First-principles data

Calculations on adsorbed AlF₂ on Mo(110) with rev-vdW-DF2 yield a net Bader charge on the adsorbate of -0.12 e, a work function change on adsorption (one adsorbate per 1.12 nm²) of 0.61 eV and a highest harmonic wavenumber of the adsorbate of 811 cm-1.
Calculations on adsorbed CH₃C(C)O on Ru(0001) with rev-vdW-DF2 yield a net Bader charge on the adsorbate of -0.82 e, a work function change on adsorption (one adsorbate per 1.02 nm²) of -0.34 eV and a highest harmonic wavenumber of the adsorbate of 3045 cm-1.
With r2SCAN+rVV10, we obtain for SiH2(NMe2)2 adsorbed on α-cristobalite SiO2(101) with 4.9 single silanols per nm² (adsorbed as the whole molecule, 0.61 per square nanometre) a net Bader charge on the adsorbate of 0.12 e and a vacuum level shift on adsorption of -0.80 eV.